First-principles data

formula, symmetry, system, functional, "average κ_L at 300 K (HSE06 BTE, one element's mass modified) [W/mK]", "lattice thermal conductivity along the most conductive direction at 300 K from the Boltzmann transport equation (HSE06, atomic mass of one element changed) [W/mK]", "lattice thermal conductivity along the least conductive direction at 300 K (BTE, HSE06, atomic mass of one element changed) [W/mK]", "κ_ph along the most conductive direction divided by κ_ph along the least conductive at 300 K (Peierls–Boltzmann equation, HSE06, one element's mass artificially changed)", "average isotopically pure lattice thermal conductivity at 300 K (BTE, HSE06, atomic mass of one element changed) [W/mK]", "phonon ⟨Γ/ω⟩ at 300 K (HSE06, BTE, modified mass for one element) [%]"
monoclinic Ag₄HgP₁₂, P2₁/c, "temperature: 300, mass of: Hg, mass: 112.4", "Boltzmann equation in the hybrid HSE06, with Hg's mass set to 112.4", 0.95, 1.03, 0.80, 1.29, 0.95, 3.30
Sn4GeSi3, P-43m, "temperature: 300, mass of: Ge, mass: 28.1", "Boltzmann equation in the hybrid HSE06, with Ge's mass set to 28.1", 72.15, 72.15, 72.15, 1.00, 91.63, 0.12
delafossite CuCoO2, R-3m, "temperature: 300, grain: 20, mass of: Co, mass: 27.0", "Boltzmann equation in the hybrid HSE06, with Co's mass set to 27", 128.81, 138.25, 109.94, 1.26, 131.89, 0.58
tetragonal BeHgSe₂, I4̄2d, "temperature: 300, mass of: Hg, mass: 65.4", "Boltzmann equation in the hybrid HSE06, with Hg's mass set to 65.4", 4.02, 4.20, 3.68, 1.14, 4.06, 2.05
calcite-type CMgO₃, -, "temperature: 300, grain: 20, mass of: C, mass: 72.6", "Boltzmann equation in the hybrid HSE06, with C's mass set to 72.6", 12.63, 13.57, 10.76, 1.26, 12.78, 1.36
cristobalite-type AsBO₄, -, "temperature: 300, mass of: As, mass: 31.0", "Boltzmann equation in the hybrid HSE06, with As's mass set to 31", 40.76, 43.43, 35.43, 1.23, 40.94, 0.74
monoclinic B₂O₅Si, C2, "temperature: 300, mass of: B, mass: 27.0", "Boltzmann equation in the hybrid HSE06, with B's mass set to 27", 35.79, 46.58, 27.42, 1.70, 36.51, 0.56